DFT results

## layered hexagonal (held flat) ZnO with Li on 16.7% of the cation sites and In on 16.7% of the cation sites, stress-free, one quasi-random Zn32Li8In8O48 cell
r²SCAN results
remark: not checked against measurements
E − E_wz: 50.8 meV per formula unit

## layered hexagonal (held flat) GaN with Be on 25% of the cation sites and Si on 25% of the cation sites, stress-free, one quasi-random Ga24Be12Si12N48 cell
r²SCAN results
remark: not checked against measurements
E − E_wz: 484.4 meV per formula unit

## zinc blende AlN with Sr on 12.5% of the cation sites and Sn on 12.5% of the cation sites, stress-free, one quasi-random Al36Sr6Sn6N48 cell
HSE06 on r2SCAN+rVV10 geometries results
remark: not checked against measurements
E − E_wz: 44.3 meV per formula unit

## rock salt AlN with C on 4.17% of the anion sites and O on 4.17% of the anion sites, Al48C2N44O2 supercell, zero stress
DFT-LDA results
remark: the same calculation in r2SCAN+rVV10 missed its lab check
E − E_wz: 186.7 meV per formula unit

## GaN, layered hexagonal, buckling suppressed by constraint, cation-site dopants Sr (16.7%) and Sn (16.7%), cell and ions relaxed to zero stress, single Ga32Sr8Sn8N48 SQS cell
GGA-PBEsol results
remark: not checked against measurements
E − E_wz: 337.2 meV per formula unit

## Mg+W co-substituted GaN in the zinc blende structure (cation site fractions: Mg 37.5%, W 12.5%), cell and ions relaxed to zero stress, single Ga24Mg18W6N48 SQS cell
r²SCAN results
remark: not checked against measurements
E − E_wz: -29.8 meV per formula unit

## ZnS in the flat-layer P6_3/mmc-type hexagonal structure (planarity imposed), 16.7% of cation sites occupied by Ca, cell and ions relaxed to zero stress, single Zn40Ca8S48 SQS cell
r²SCAN results
remark: not checked against measurements
E − E_wz: 241.4 meV per formula unit

## lithium and zirconium co-doped GaN, rocksalt phase, at 12.5% and 25% of the cation sites, respectively, cell and ions relaxed to zero stress, single Ga30Zr12Li6N48 SQS cell
GGA-PBEsol results
remark: the same calculation in r2SCAN+rVV10 missed its lab check
E − E_wz: 252.3 meV per formula unit